{"compound": "MgCN2", "space_group": "R-3m, #166", "method": "HSE06", "calculated least direct gap [eV]": 5.87, "density [g/cm³]": 2.45, "energy above competing phases [meV/atom]": -267}